First-principles data

Crystal  Space group  Case  Theory  Remark  Result
YAG (yttrium aluminum garnet)  -  Re_{Y} defect  DFT (r2SCAN)  this charge state isn't settled  distance from the Re atom to its nearest neighbour, O (charge +1) 2.17 Å; displacement of the Re atom from the lattice site (charge +1) 0.00 Å; distance from the Re atom to its nearest neighbour, O (charge 0) 2.25 Å; displacement of the Re atom from the lattice site (charge 0) 0.01 Å
orthorhombic perovskite lead zirconium oxide  Pbam, No. 55  Re_{Pb} defect, on the 4h site with 8 O neighbours at a mean 2.73 Å  DFT (r2SCAN)  -  distance from the Re atom to its nearest neighbour, O (charge -2) 2.07 Å; displacement of the Re atom from the lattice site (charge -2) 1.48 Å; distance from the Re atom to its nearest neighbour, O (charge -3) 2.14 Å; displacement of the Re atom from the lattice site (charge -3) 1.48 Å